DFT results

DFT (PBEsol) predicts that a Co atom occupying a Cr lattice site (CoCr) in Z-phase CrNNb (1 in 8) has a ΔE_sub of 0.94 eV.
DFT-LDA gives the (101) surface of Mg3Sr4 (space group I4/mmm) (8.1 Å film) an electron work function of 2.70 eV.
HSE06 hybrid DFT predicts that the (110) surface of Cr4VW3 (space group P4/mmm) (6.3 Å film) has a mean density of states in a window of roughly ±0.2 eV centred on EF of 0.707 states/eV per atom.
HSE06 hybrid DFT gives As2Cs2Ge (space group Ibam) a calculated max. energy gap near EF of 1.615 eV and a calculated electronic gap between occupied and empty levels of 1.615 eV.
HSE06 hybrid DFT predicts that the (010) surface of Ge2NiZr2 (space group C2/m) (7.9 Å film) has a mean density of states in a window of roughly ±0.2 eV centred on EF of 0.530 states/eV per atom.
BEEF-vdW predicts that Co2Hf5Pt (space group Fmmm) has a mean density of states in a window of roughly ±0.4 eV centred on EF of 1.082 states/eV per atom.
rVV10 gives a Nb atom occupying a Zr lattice site (NbZr) (site 2 of 2) in MoS8WZr2 (space group Pm) (1 in 8) a mean density of states in a window of roughly ±0.4 eV centred on EF of 0.587 states/eV per atom.
DFT (PBEsol) predicts that MoRu5Co (space group P3m1) has a lattice constant a of 2.689 Å and a unit cell dimension c of 29.55 Å.
DFT (PBEsol) predicts that Pt substituting for Ni in Ti2Ni (space group Fd-3m) (1 in 8) has a mean density of states in a window of roughly ±0.4 eV centred on EF of 1.432 states/eV per atom.
DFT (PBEsol) predicts that a neutral La monovacancy (VLa) (14-fold site) in GeLa5Si2 (space group Fmmm) (32-atom cell, from the pure elements) has a formation enthalpy of 1.19 eV.
HSE12 predicts that the (010) surface of M-type GdO4Ta (space group C2/c) (5.5 Å film) has a net magnetization of 1.17 μ_B/atom.
optB88-vdW predicts that the (110) surface of AgCl6Cs2Ir (space group Fm-3m) (7.1 Å film) has an ionization potential (IP) of 5.50 eV.